NbNiSi (P4/nmm, No. 129)
functional: HISS+SOC
calculated energy band gap: 0.0 eV

ordered Hf₀.₅Ti₀.₅O₂ (I4₁md, No. 109), +3.6% uniaxial strain along [001]
functional: DFT (LDA)
calculated energy band gap: 2.3 eV
experiment: Hf0.5Ti0.5O2 (orthorhombic, Pbcn): optical gap 3.42 eV (film, annealed, indirect allowed transition, XPS Hf:Ti 0.38:0.62, optical absorption)

ordered Al₀.₂Ga₀.₈As (R3m, No. 160)
functional: vdW-DF-cx
calculated energy band gap: 0.6 eV
experiment: Al0.2Ga0.8As (alloy, F-43m): band gap 1.7 eV (film, host layers of quantum well solar cell)

Ca6ZrSe8 (Fm-3m)
functional: r2SCAN+D3(BJ)-ATM
calculated energy band gap: 2.0 eV

ZrBr₄ (P2/c, No. 13)
functional: HSE06+D3
calculated energy band gap: 4.0 eV

Ag₂HgGeS₂Te₂ (C2, No. 5), -4.5% uniaxial strain along [010], other dimensions held
functional: DFT-PBEsol
calculated energy band gap: 0.3 eV

Ru2AgCu3 (Amm2), at 1.5 GPa
functional: hybrid DFT (HSE06)
calculated energy band gap: 0.0 eV

VHfTaO₆ (P4₂nm, No. 102)
functional: hybrid DFT (HSE06)
calculated energy band gap: 2.9 eV

ordered Sc₀.₇₅In₀.₂₅N (I4/mmm, No. 139)
functional: r2SCAN0
calculated energy band gap: 2.6 eV

Au₂AgIn₂Sn (P-4m2, No. 115), -2.25% biaxial strain in the (001) plane
functional: hybrid DFT (HSE06)
calculated energy band gap: 0.0 eV

Rb2HgSe (Fm-3m)
functional: DFT (r2SCAN)
calculated energy band gap: 2.3 eV

TiPtSi (F-43m, No. 216), +0.5% biaxial strain in the (001) plane
functional: DFT (r2SCAN)
calculated energy band gap: 1.1 eV

Ta₄Al₂CN (P-3m1, No. 164)
functional: DFT-PBEsol
calculated energy band gap: 0.0 eV

BaInAl₂Ge (Imm2, No. 44)
functional: hybrid DFT (HSE06)
calculated energy band gap: 0.0 eV

K2NiF4-type Ca₂SiO₄ (I4/mmm, No. 139), +3% biaxial strain in the (100) plane
functional: ωB97X
calculated energy band gap: 11.2 eV

Ti₂Ru₄IrAl₃ (P4mm, No. 99)
functional: DFT (r2SCAN)
calculated energy band gap: 0.0 eV

NaCuHgGeSSe3 (P1)
functional: PBEsol0
calculated energy band gap: 1.7 eV

InGa₂AlP₄ (P-42m, No. 111), -0.5% biaxial strain in the (001) plane
functional: DFT-PBEsol
calculated energy band gap: 1.4 eV

CdSnF6 (P312), on the lattice of MgSnF6
functional: GW (G0W0 from PBEsol)
calculated energy band gap: 7.2 eV

ordered Ba₀.₇₅Ca₀.₂₅S (P4/mmm, No. 123)
functional: LDA (VWN)
calculated energy band gap: 1.9 eV

HfAl₇ (Fm-3m, No. 225)
functional: r2SCAN+SOC
calculated energy band gap: 0.0 eV

GeSi₃C₃Sn (Cm, No. 8), -0.5% biaxial strain in the (010) plane
functional: HSE12s
calculated energy band gap: 0.5 eV

RbMgCl₃ (Pm-3m, No. 221), +1% biaxial strain in the (110) plane, other dimensions held
functional: DFT-PBEsol
calculated energy band gap: 4.2 eV

LiCuGa₂S₄ (I-4, No. 82)
functional: hybrid DFT (HSE06)
calculated energy band gap: 3.0 eV